First-principles data

TiMnRhPb (F-43m) by HSEsol → lowest ω_opt(Γ) (< 0 if imaginary) 192.1 cm^-1